Simulation summary

r²SCAN run on La2BeGa2O7 (space group P-421m) finished: average atomic basin volume of lanthanum from Bader analysis = 18.7 Å³, average atomic basin volume of beryllium from Bader analysis = 1.4 Å³, average atomic basin volume of gallium from Bader analysis = 8.9 Å³, average atomic basin volume of oxygen from Bader analysis = 14.6 Å³
r²SCAN+rVV10 run on C6H10EuN3O11P2 (space group C2/c) finished: b-axis hole mass mh,b = 18 m₀
r²SCAN+U run on Mn₂Ca₂O₅ (space group #8) finished: avg. Bader charge (Ca) = 1.59 e, avg. Bader charge (Mn) = 1.73 e, avg. Bader charge (O) = -1.33 e
r²SCAN run on Fe₅NbZr₂B₂ (space group #127) finished: plasma energy = 2.56 eV, root-mean-square Fermi velocity = 2.90 ×10⁵ m/s, ρ0 × λ = 23.9 ×10⁻¹⁶ Ω m²
r²SCAN run on MnScGe₂ (space group #55) finished: elastic constant C11 = 168 GPa, elastic constant C12 = 17.9 GPa, elastic constant C13 = 57.2 GPa, elastic constant C22 = 143 GPa, elastic constant C23 = 53.6 GPa, elastic constant C33 = 222 GPa
r²SCAN+rVV10 run on Bi₄Ba₃ (space group #63) finished: spectral reflectance R(λ) at 450 nm = 47 %, spectral reflectance R(λ) at 550 nm = 45 %, spectral reflectance R(λ) at 633 nm = 48 %, spectral reflectance R(λ) at 650 nm = 47 %
r²SCAN run on Am₄YN₅ (space group #87) finished: E_f = -1.4 eV/atom
r²SCAN run on GaIn₂Ag (space group #38) finished: modulus of elasticity in shear = 12.8 GPa, Young's modulus = 35.6 GPa, Poisson's ratio = 0.39, volumetric mass density = 7.69 g cm⁻³, incompressibility K = 49.3 GPa, universal anisotropy index A^U = 1.0